- ZnInGaO4 [R3m], Ca on In's site: DD-RSH-CAM distance from the Ca atom to its nearest neighbour, O (charge +1) 2.20 Å, displacement of the Ca atom from the lattice site (charge +1) 0.33 Å, distance from the Ca atom to its nearest neighbour, O (charge 0) 2.21 Å, displacement of the Ca atom from the lattice site (charge 0) 0.16 Å, distance from the Ca atom to its nearest neighbour, O (charge -1) 2.31 Å, displacement of the Ca atom from the lattice site (charge -1) 0.01 Å
- polar orthorhombic ZrO2, Zr-site Ca: HSE06 distance from the Ca atom to its nearest neighbour, O (charge 0) 2.14 Å, displacement of the Ca atom from the lattice site (charge 0) 0.23 Å, distance from the Ca atom to its nearest neighbour, O (charge -2) 2.21 Å, displacement of the Ca atom from the lattice site (charge -2) 0.05 Å
- anatase TiO2, Ti-site Ca: DD-RSH-CAM distance from the Ca atom to its nearest neighbour, O (charge +2) 2.12 Å, displacement of the Ca atom from the lattice site (charge +2) 0.04 Å, distance from the Ca atom to its nearest neighbour, O (charge +1) 2.07 Å, displacement of the Ca atom from the lattice site (charge +1) 0.23 Å, distance from the Ca atom to its nearest neighbour, O (charge -1) 2.16 Å, displacement of the Ca atom from the lattice site (charge -1) 0.07 Å